ordered In2S1.5Te1.5 [C2/m, #12] (at 3 GPa) was studied in r2SCAN+D3(BJ), where its calculated E_g equals 0.00 eV. Within HSE06@PBE, LaBiAl2O6 [R32, #155] is found to have a calculated E_g of 3.87 eV. ordered Sn0.5Ge0.5O2 [I-4m2, #119] (+1.2% uniaxial strain along [001]) was studied in HSE06@PBE, where its calculated E_g equals 2.58 eV. Within GGA-PBE, Ba2SrZr3O9 [Cmmm, #65] is found to have a calculated E_g of 3.22 eV. Within GW (G₀W₀@PBE), In2AlP2Sb [I-4m2] (+1.5% biaxial strain in the (001) plane) is found to have a calculated E_g of 0.75 eV. Within SCAN, NaZnHBr2 [Pmmm] (at 5 GPa) is found to have a calculated E_g of 1.91 eV. InGa3Al2P6 [P3m1] was studied in HSE06+D3(BJ), where its calculated E_g equals 1.80 eV. Ti2MnOs [Fm-3m, #225] (at 1.5 GPa) was studied in SCAN, where its calculated E_g equals 0.00 eV. BaPbAsBr [Pmm2, #25] (on the lattice of BaPbAsI) was studied in HSE06@PBE, where its calculated E_g equals 0.62 eV. Within HSE, MnZnS2 [Cm, #8] is found to have a calculated E_g of 3.21 eV. Within HSE06@PBE, CdTe is found to have a calculated E_g of 1.44 eV. Experimentally, CdTe (F-43m) has a band gap of 1.5 eV (sphalerite, at Γ). Within HSE, Sc2ZnSnO6 [P-6m2, #187] (at 4 GPa) is found to have a calculated E_g of 1.63 eV.